First-principles data

r2SCAN-D4//ωB97X-D3(BJ) predicts that the gas-phase ion-pair formation e⁻ + MoH2Cl4 → MoHCl4⁺ (rearranged) + H⁻ + e⁻ (remark: not checked against measurements; the neutral has a lower form) has a 0 K thermochemical limit for the reaction of 9.13 eV.